Simulation summary

[r2SCAN+rVV10] moncheite (PtTe2), at 600 kelvin: 50% quantile of the κ_L-weighted phonon frequency distribution = 60 cm⁻¹, 90% quantile of the κ_L-weighted phonon frequency distribution = 99 cm⁻¹
[r2SCAN+U] MnO4Sr2 in I4/mmm, at 300 kelvin: κ_L,a = 12 W/m-K, lattice thermal conductivity κ_l in the b direction = 12 W/m-K, c-axis lattice thermal conductivity = 7.7 W/m-K
[r2SCAN+rVV10] As4Ca5 in Cmce, at 300 kelvin: median MFP of heat-carrying phonons = 18 nm, median heat-carrier speed = 2.6 km s⁻¹, median lifetime of the phonons responsible for heat conduction = 5.6 ps
[HSE06+SOC] HfO3Sr in R-3c, positive charge carriers (holes): Seebeck coefficient α for a doping density of 1e+18/cm³ at 300 K = 764 uV/K, Seebeck coefficient α for a doping density of 1e+19/cm³ at 300 K = 566 uV/K, Seebeck coefficient α for a doping density of 1e+20/cm³ at 300 K = 370 uV/K, Seebeck coefficient α for a doping density of 1e+21/cm³ at 300 K = 182 uV/K
[r2SCAN+rVV10] GaSe in C2/m, at 300 K: median speed of heat-carrying phonons along the lowest-κ direction = 0.84 km s⁻¹, median relaxation time τ of the heat carriers in the most thermally resistive direction = 58 ps
[r2SCAN+SOC] InSSb in C2/m (remark: The undoped crystal's own electrons and holes change the coefficient by 10 μV/K or more up to 10¹⁸ per cm³ at 900 K, and the second set's often at heavier doping and lower temperature too. Those values hang on the gap, and on giving electrons and holes the same relaxation time. r2SCAN usually makes a gap too narrow. HSE06 gives these bands a gap of 1.34 eV): intrinsic conductivity per unit relaxation time (σ/τ) along the best-conducting principal axis at T = 600 K = 0.00013 ×10¹⁸ per Ω m s, intrinsic conductivity per unit relaxation time (σ/τ) along the best-conducting principal axis at T = 900 K = 0.0081 ×10¹⁸ per Ω m s, electrical conductivity divided by relaxation time (undoped, second-best conducting axis, 600 K) = 0.00010 ×10¹⁸ per Ω m s, electrical conductivity divided by relaxation time (undoped, second-best conducting axis, 900 K) = 0.0069 ×10¹⁸ per Ω m s, σ/τ (no doping, third principal direction, T = 600 K) = 0.00010 ×10¹⁸ per Ω m s, σ/τ (no doping, third principal direction, T = 900 K) = 0.0068 ×10¹⁸ per Ω m s
[r2SCAN] BFO3Pb2 in P6_3/m: frequency of the highest phonon mode = 1344 cm⁻¹, mean vibrational frequency = 368 cm⁻¹, Debye temperature from the mean phonon frequency = 706 K, widest gap in the phonon density of states = 273 cm⁻¹, vibrational energy at 0 K = 68.4 meV/atom, specific isochoric heat capacity c_v at T = 298 K = 0.268 J/g·K
[r2SCAN] delafossite CuRhO2 in R-3m: effective longitudinal optical phonon frequency = 76 meV
[r2SCAN] Co2La2O3Se2 in I4/mmm: E_above_hull = 33 meV/atom, atomization energy per atom = 5.62 eV per atom, crystallographic density D_x = 6.53 g/cm3
[r2SCAN+rVV10] F2O3Te2 in P-1, at 300 kelvin: median MFP of heat-carrying phonons = 19 nm, median heat-carrier speed = 2.1 km s⁻¹, median lifetime of the phonons responsible for heat conduction = 8.8 ps
[r2SCAN+rVV10] Cd2SSe in I-42d, at 300 kelvin: median MFP of heat-carrying phonons = 160 nm, median heat-carrier speed = 1.9 km s⁻¹, median lifetime of the phonons responsible for heat conduction = 81 ps
[r2SCAN+SOC] Hf3S8Zr in R-3m, positive charge carriers (holes) (remark: The undoped crystal's own electrons and holes change the coefficient by 10 μV/K or more up to 10¹⁸ per cm³ at 900 K, and the second set's often at heavier doping and lower temperature too. Those values hang on the gap, and on giving electrons and holes the same relaxation time. r2SCAN usually makes a gap too narrow. HSE06 gives these bands a gap of 1.69 eV): Seebeck coefficient α for a doping density of 1e+18/cm³ at 600 K = 682 uV/K, Seebeck coefficient α for a doping density of 1e+19/cm³ at 600 K = 484 uV/K, Seebeck coefficient α for a doping density of 1e+20/cm³ at 600 K = 287 uV/K, Seebeck coefficient α for a doping density of 1e+21/cm³ at 600 K = 109 uV/K